Calculated properties

| Crystal | Symmetry | System | Method | Remark | Result | experiment |
|---|---|---|---|---|---|---|
| monoclinic Cs₃F₄Fr₃H₂ | C2/m | - | r2SCAN | - | volume 30 Å³/atom | - |
| tetragonal InPd₇ | I4/mmm | - | PET-MAD-S 1.6 (machine-learned potential) | without LO-TO splitting | ω_max(Γ) 210 1/cm | - |
| TaFe4Pd | F-43m | - | vdW-DF-cx | - | DOS near EF (about ±0.2 eV) 1.068 states/eV per atom; spin polarization P close to the Fermi level -39.21 %; largest single-site spin moment (m_max) 1.898 μB | - |
| PtAg3 | C2/m | - | LDA | without LO-TO splitting | ω_max(Γ) 208 1/cm | - |
| CsCdTlCl6 | P312 | -1.5% biaxial strain in the (0001) plane | r2SCAN | - | volume 35 Å³/atom | - |
| TaNi | P4/mmm | - | HSE06 | - | volume 14 Å³/atom | - |
| Zr4InAl | P-6m2 | - | PBEsol | - | volume 21 Å³/atom | - |
| tetragonal AlSb₂Tl | I-42d | - | HSE06 | without LO-TO splitting | ω_max(Γ) 311 1/cm | - |
| tetragonal BaPdSi₂Sn | I4mm | - | WC | - | heat of formation -0.6 eV/atom | - |
| rhombohedral AlBGa₂P₄ | R3m | -0.75% equibiaxial strain in (11-20) | PBEsol | - | E_strained − E_unstrained 1.343 meV/atom; half-trace of the in-plane stress tensor (compression negative) -1.604 GPa | - |
| hexagonal Al₃Ca₃NiSi₂ | P-62m | - | PBEsol | - | room-temperature resistivity 33 uOhm cm | - |
| hexagonal As₃Ni₄Zn | P-6m2 | - | PBEsol | - | heat of formation -0.3 eV/atom | - |
| rhombohedral BaISbSr | R3m | - | HSE06 | - | volume 43 Å³/atom | - |
| orthorhombic Br₄KPdRb | Pmmm | - | PBEsol | - | bulk modulus 11 GPa | - |
| rhombohedral BeHgS₄Zn₂ | R3m | +1.5% [1-100] uniaxial strain | PBEsol | - | E_strained − E_unstrained 1.028 meV/atom; axial stress under uniaxial loading (tensile positive) 1.143 GPa | - |
| monoclinic MgS₆V₂ | C2/m | -1.5% equibiaxial strain in (001) | r2SCAN | - | E_strained − E_unstrained 2.132 meV/atom; half-trace of the in-plane stress tensor (compression negative) -0.989 GPa | - |
| orthorhombic AcBr₂I | Cmcm | +1% [010] uniaxial strain | PBEsol | - | εs 10 | - |
| trigonal GePb₂Si | P3m1 | - | r2SCAN | - | heat of formation 0.3 eV/atom | - |
| Al2ZrO5 | Cmcm | -1% biaxial strain in the (001) plane | sX-LDA | - | calculated lowest direct bandgap 6.490 eV | - |
| cubic CdSe₄Sn₃ | Pm-3m | - | r2SCAN | - | bulk modulus 56 GPa | - |
| monoclinic Ag₂CdTe₄Th | P2/m | - | MS0 | - | calculated energy gap 0.2 eV | - |
| monoclinic BaScTe₃ | C2/m | - | MVS | - | calculated energy gap 1.4 eV | - |
| rhombohedral LaO₃Sb | R3m | - | r2SCANh | - | calculated lowest direct bandgap 4.787 eV | - |
| orthorhombic NiP₂ | Pnnm | - | LDA | - | DOS near EF (about ±0.2 eV) 0.238 states/eV per atom | - |
| monoclinic S₂Sn₂SrTe | C2 | - | RS-DDH | - | calculated energy gap 0.6 eV | - |
| cubic Mn₄ScTi | F-43m | - | PBEsol+SOC | - | DOS near EF (about ±0.2 eV) 1.256 states/eV per atom; largest single-site spin moment (m_max) 0.438 μB; largest absolute orbital contribution to an atom's magnetic moment 0.015 μB | - |
| tetragonal CoTa₂ | I4/mcm | - | PBEsol | - | calculated energy gap 0.0 eV | band gap = 0 eV (C16, a metal, no gap) |
| tetragonal I₄InK₃ | I4/mmm | +2% [100] uniaxial strain | r2SCAN | - | mean high-frequency relative permittivity 3.517; n_avg (long-wavelength limit, mean over directions) 1.875 | - |
| tetragonal CsF₄TlZn | I4mm | - | HSE06 | - | lowest optical phonon frequency at Γ (imaginary shown as negative) 27.99 1/cm | - |
| orthorhombic In₂O₄Sr | Pnma | -3% equibiaxial strain in (010) | r2SCAN | - | longest In bond length in the first coordination shell 2.256 angstrom; strain perpendicular to the (010) plane 2.208 % | - |
| tetragonal Ag₂PdY₃ | P4/mmm | - | TM | - | heat of formation -0.4 eV/atom | - |
| Pb3O4 | Pbam | - | MS-PBEl | - | calculated energy gap 1.2 eV | Pb3O4 (red lead, P42/mbc): band gap = 2.14 eV |